Calculated properties

PBE predicts that the (100) monoclinic Ge2Si surface in C2/m (H-capped slab of thickness 12.0 Å) has a distance between the slab's top and bottom atomic planes, not counting H of 9.972 angstrom and a shortest distance between non-H atoms of 2.367 angstrom.
PBE gives the (110) surface of zinc-blende SiGe in F-43m (11.9 Å film, hydrogen-capped) a distance between the slab's top and bottom atomic planes, not counting H of 9.826 angstrom and a shortest distance between non-H atoms of 2.403 angstrom.
r2SCAN gives the (010) orthorhombic SnSi5 surface in Imm2 (H-capped slab of thickness 11.9 Å) a distance between the slab's top and bottom atomic planes, not counting H of 10.14 angstrom and a shortest distance between non-H atoms of 2.344 angstrom.
r2SCAN gives the (100) surface of Ge3Si in C2/m (19.5 Å film, hydrogen-capped) a distance between the slab's top and bottom atomic planes, not counting H of 16.92 angstrom and a shortest distance between non-H atoms of 2.348 angstrom.